[GGA-PBEsol] orthorhombic dicalcium cuprate (Ca2CuO3) [Immm, #71], Li_Cu, 1 in every 5 substituted: substitution energy = -1.62 eV
[PET-MAD-S 1.6 (machine-learned potential)] tetragonal Rb2AgLiTe2 [P-4m2, #115]: volume = 32.5 A^3/atom
[r²SCAN] D022 MoNi3 [I4/mmm], (100) surface, 3.5 Å film: computed bandgap energy = 0.00 eV
[rMS-RPBEl] KMoPO5Cl [P4/nmm], (100) surface, 9.7 Å film: maximum site-projected spin moment = 0.859 μ_B
[HSE] monoclinic ruthenia (RuO2) [C2/m, #12], F_O (site 1 of 3), 1 in every 24 substituted: substitution energy = -0.88 eV
[HSE06+D3(BJ)] 1T-platinum(IV) selenide, Sb_Pt, 1 in every 9 substituted (remark: doubtful: it relaxed to a cell whose proportions differ from the given one's by over 8%): substitution energy = 1.30 eV
[GGA-PBEsol] monoclinic Ru5Rh7 [P2/m, #10], neutral V_Rh (next to 10 Rh and 2 Ru), in the ruthenium-rich limit, using a cell of 24 atoms: defect formation energy = 2.34 eV
[HSE] cubic Rh2CuGe [Fm-3m, #225], neutral Cu_Ge, 32-atom supercell, elemental reference states (remark: doubtful: it includes the strain energy of another functional's geometry): defect formation energy = 2.27 eV
[r²SCAN] Ru3Rh3Co [R3m]: D(E) averaged from about 0.2 eV below to about 0.2 eV above EF = 1.090 states/eV per atom, spin polarization ratio near the Fermi energy = -8.90 %, maximum site-projected spin moment = 2.161 μ_B
[rVV10] trigonal YGaN2 [P3m1, #156]: computed minimum direct band gap = 1.040 eV
[HSE] trirutile zinc tantalate, Mo_Zn, 1 in every 4 substituted: unit-cell parameter a = 4.794 Å, lattice parameter c = 9.089 Å, ⟨d⟩ from the doped site to its 6 NNs = 2.135 Å, change in cell volume per atom = 0.960 %
[r²SCAN] body-centered cubic elemental tantalum(001), t_film = 14.8 Å: E_surf = 2.67 J/m^2 [expt.: Ta (Im-3m): mean surface energy = 2.5 J/m² (solid-vapor, at the melting point)]
[r²SCAN] monoclinic Sn2Pt2S7Te [Cm, #8], neutral Te_Sn (next to 5 S and 1 Te), supercell of 24 atoms: computed largest Eg near the Fermi energy = 0.248 eV, computed energy gap between occupied and unoccupied states = 0.248 eV
[OFR2] monoclinic Fe3PdPt3Ni2 [Cm, #8]: D(E) averaged from about 0.4 eV below to about 0.4 eV above EF = 0.823 states/eV per atom, spin polarization ratio near the Fermi energy = -49.36 %, maximum site-projected spin moment = 3.146 μ_B
[r²SCAN] tetragonal Ba2AgZn4Ge3 [P-4m2, #115], Mg_Ag, 1 in every 4 substituted: substitution energy = 0.06 eV
[PET-OMat-S (machine-learned potential)] zinc-blende indium mononitride, Rh_In, 1 in every 16 substituted: substitution energy = 2.95 eV